Task: estimate the PBEsol ΔSCF on r2SCAN+rVV10 geometries result for a surface Ta atom (bonded to 10 Ta, and to C of the adsorbate; 0.1 Å above the adsorbate-free surface's top heavy atom; one of 3 alike) beside reacted InMe3 (split into CH3In (on Ta) and 2 × CH3 (on Ta)) on pristine tantalum (110) substrate (coverage 0.81 × 10¹⁴ cm⁻²) (remark: its lab check passed, but had no case like this; other products may be lower).
Answer: core-level Ta 4f7/2 binding energy (from the Fermi level, calibrated to one measured line) 21.98 eV and core-level Ta 4f7/2 binding-energy shift (relative to the substrate's own line) 0.41 eV

Task: estimate the PBEsol ΔSCF on r2SCAN+rVV10 geometries result for a surface Ta atom (bonded to 4 N, and to O of the adsorbate; 0.1 Å below the adsorbate-free surface's top heavy atom) beside adsorbed atomic O on bare, distorted (100) surface of cubic TaN (coverage 0.65 × 10¹⁴ cm⁻²) (remark: its lab check passed, but had no case like this; the thin slab distorts; the surface is metastable, as it has a lower form; a lower magnetic state wasn't used; the slab is probably too thin, so it may be 0.4 eV off; its calibration, in a metal, may not carry over; a bond of the surface opens).
Answer: core-level Ta 4f7/2 binding energy (from the Fermi level, calibrated to one measured line) 23.86 eV